PBEsol predicts that a neutral missing Si atom (4-fold site) in Ta2RuNiSi2 in No. 160 (supercell size: 24 atoms) has a calculated gap between filled and empty levels of 0.000 eV.
LDA predicts that ordered HfS0.5Se1.25Te0.25 in No. 156 has a density of states within about 0.4 eV of the Fermi level of 0.164 states/eV per atom.
PBEsol gives a film with its surfaces parallel to the (10-10) planes of Ti2Rh3Cu (slab thickness ca. 7 Å, Miller indices {211} referred to the underlying cubic lattice) a work function of 4.2 eV.
PBEsol predicts that a substitutional As impurity at the O site (site 6 of 8) in LaTiNO2 in No. 1 (6.25% As-doped) has a net spin moment of the cell of 1 μB and a largest spin moment on one atom of 0.234 μB.
CAM-B3LYP gives CdHg6SeTe2S4 in No. 8 a calculated band gap of 2.2 eV.
HISS gives the (001) facet of Cu2HfSSe2 in No. 12 (film 6.6 angstroms in thickness) a calculated smallest direct gap of 1.725 eV.
r2SCAN-L predicts that a substitutional Pt impurity at the Ni site (11-fold site) in Ni5Si2 in No. 10 (1-in-20 replacement) has a density of states within about 0.4 eV of the Fermi level of 0.601 states/eV per atom.
HSE06 gives the (100) surface of RbCuO2 in Cmcm (4.9 Å film) a calculated band gap of 3.1 eV.
HSE06 predicts that the (10-10) facet of KRhSe2 in No. 164 (film 13.2 angstroms in thickness) has a surface energy of 0.5 J/m2.
PBEsol predicts that Na2Pb25Se27 in No. 107 (pair arrangement: intermediate) (remark: doubtful) has an interaction energy of the pair (negative for attraction) of 0.498 eV.
LDA gives a substitutional S impurity at the P site in rock-salt YP in No. 225 (1-in-16 replacement) (remark: doubtful: it includes the strain energy of another functional's geometry) a substitution energy of -2.0 eV.
rVV10 predicts that Ta2WMo2S10 in No. 8 has a formation energy of -1.0 eV/atom.
PBEsol predicts that the (001) facet of ScZrTe in No. 129 (film 7.9 angstroms in thickness) has a density of states within about 0.2 eV of the Fermi level of 1.650 states/eV per atom.
PBEsol predicts that VIrAl2 in No. 225 (remark: without LO-TO splitting) has a highest zone-center phonon frequency of 338 cm-1.
r2SCAN+D3(BJ)-ATM gives RhSn4 in No. 142 (remark: doubtful) a density of states within about 0.4 eV of the Fermi level of 0.346 states/eV per atom.
r2SCAN+rVV10 predicts that CsRb3Sc4S8 in R3m (remark: doubtful) has a hole mass (harmonic mean over directions) of 0.582 m_e.
As measured, undoped ZnO (phase not stated) has a band gap of 3.2 eV (probably optical gap). mBJ predicts that Li substituting for Zn in ZnO in P3m1 (1 in 18) has a calculated widest gap near the Fermi level of 2.837 eV and a calculated gap between filled and empty levels of 0.000 eV.
MACE-MPA-0 (machine-learned potential) gives LaInO in No. 129 a volume of 24 Å³/atom.
r2SCAN+D3(BJ)-ATM+SOC predicts that the (11-20) facet of Ba2AuCuAs2 in No. 187 (film 6.6 angstroms in thickness) has a calculated band gap of 0.2 eV.
DD-RSH-CAM predicts that Sn2BiSb3Te8 in Cm has a calculated widest gap near the Fermi level of 0.422 eV and a calculated gap between filled and empty levels of 0.422 eV.
rVV10 gives a substitutional Al impurity at the Pt site in PtTe in No. 166 (1-in-14 replacement) a density of states within about 0.4 eV of the Fermi level of 0.530 states/eV per atom.
HSE06 gives the (010) facet of ordered Mg0.2Cd0.8Se in No. 8 (film 8.6 angstroms in thickness) an ionization energy of 6.4 eV.
HSE06 predicts that the (100) facet of LaNiRuGe2 in No. 119 (film 12.2 angstroms in thickness) has a calculated band gap of 0.0 eV.
HSE06 predicts that the (101) facet of Hf5Ru4Co in No. 123 (film 9.4 angstroms in thickness) (remark: doubtful) has a work function of 3.5 eV.
SevenNet-l3i5 (machine-learned potential) predicts that Ni12AlAgCu2 in No. 2 has a transverse speed of sound in a polycrystal of 2.663 km/s and an elastic Debye temperature of 395.7 K.
PBEsol gives a neutral missing F atom (site 1 of 2) in Cs5F4Cl in No. 12 (supercell size: 30 atoms) a net spin moment of the cell of 1 μB and a largest spin moment on one atom of 0.023 μB.
HSE06+D3 predicts that a sheet of VOF2 in Imm2 (1 layer) has an electron affinity of 5.3 eV.
PBEsol gives the (110) surface of VMn2Zn in P4/mmm (6.2 Å film) (remark: doubtful) a mean distance to the nearest neighbour of 2.461 Å, a distance between the film's outermost nuclei of 4.353 Å and a shortest distance between two atoms of 2.418 Å.
vdW-DF3-opt1 gives the (010) facet of Pt2B in No. 58 (film 8.4 angstroms in thickness) a work function of 5.3 eV.
LDA predicts that the (100) facet of K3H2F in No. 71 (film 9.7 angstroms in thickness) (remark: doubtful: it includes the strain energy of another functional's geometry) has a surface energy of 0.5 J/m2.
HISS predicts that the (100) facet of AuAg2In in No. 119 (film 4.2 angstroms in thickness) (remark: doubtful) has a density of states within about 0.2 eV of the Fermi level of 0.254 states/eV per atom.
r2SCAN predicts that ordered Cs0.5Rb0.5Hg in No. 2 has a density of 5.612 g/cm³, a mean distance to the nearest neighbour of 3.406 Å, a lattice constant a of 7.070 Å, a lattice constant b of 7.467 Å, a lattice constant c of 7.572 Å and a mean distance from Cs to its 13 nearest neighbours of 4.213 Å.